crystal & symmetry & system & functional & result & experimental value \\
\hline
Sr2CuTeO6 & I4/m, tetragonal & double counting: following, kelvin: 600 & r2SCAN+DMFT at 600 K, paramagnetic & largest screened local moment along one axis from paramagnetic DMFT 0.85 μB; largest instantaneous local magnetic moment along one axis from DMFT 0.94 μB & - \\
Cd2Si2AsP3 & C2, monoclinic & - & r2SCAN & theoretical bandgap 1.53 eV & - \\
LaRu2Ge2 & I4/mmm, tetragonal & - & r2SCAN & total magnetic moment per atom 0.00 Bohr magnetons per atom & - \\
Hf6O & R-3 & - & r2SCAN & volume 19.4 A^3/atom & - \\
Co3Ga2Ge & Cmmm, orthorhombic & (100) surface & r2SCAN & surface formation energy 1.35 J m-2 & - \\
SiAs & R3m, rhombohedral & - & diffusion Monte Carlo on cohesion (with LDA's fixed nodes, against r2SCAN) & cohesive energy correction ΔE_coh from diffusion quantum Monte Carlo -0.04 eV/atom & - \\
DyIrGe2 & Immm, orthorhombic & - & r2SCAN+rVV10 & modulus of elasticity in shear 62 GPa; elastic modulus (E) 163 GPa & - \\
ScCuSi & P-62m, hexagonal & - & r2SCAN & total magnetic moment per atom 0.00 Bohr magnetons per atom & - \\
tenorite (CuO) & - & - & r2SCAN+U & ΔE_f -0.80 eV/atom & formation enthalpy = -157.3 kJ/mol, or -0.8152 eV/atom (monoclinic) \\
Pt11In5 & P2/m, monoclinic & - & r2SCAN & ΔE_f -0.48 eV/atom & - \\
TiTa2Fe8Al & P3m1, trigonal & (01-11) surface & r2SCAN & surface formation energy 2.62 J m-2 & - \\
K2Ti2O5 & C2/m, monoclinic & (001) surface & r2SCAN & surface formation energy 0.37 J m-2 & - \\
ordered AgTe0.5S1.5 & Cc, monoclinic & - & r2SCAN+rVV10 & reaction energy for loss of solid sulfur 0.09 eV per S atom; mass of sulfur liberated in step 1 relative to initial sample mass 21.9 % & - \\
Ba2V2O7 & P-1, triclinic & - & r2SCAN+U & bulk modulus B 47 GPa & - \\
Co3Ga2Sn2 & Immm & (100) surface & r2SCAN & surface formation energy 0.99 J m-2 & - \\
Li4Al3Cr3Sb2O16 & Cm, monoclinic & - & PBEsol+DMFT at 600 K, paramagnetic & largest instantaneous local magnetic moment along one axis from DMFT 3.08 μB; largest screened local moment along one axis from paramagnetic DMFT 2.94 μB; paramagnetic DFT+DMFT gap 2.93 eV & - \\